First-principles data

TiCr3Fe4S8 (titanium chromium iron sulfide) [P-3m1]
functional: DFT-PBE
remark: not the ground state; doubtful: the average over energy may be far from the value at the Fermi level itself, and can even change the other way
electron spin polarization in an energy window around EF: -65.63 %

L12 Pt3Mn (111) surface [Pm-3m], 9.1 Å thick
functional: DFT-r2SCAN
electron spin polarization in an energy window around EF: -9.76 %
largest atomic spin magnetic moment: 4.245 μ_B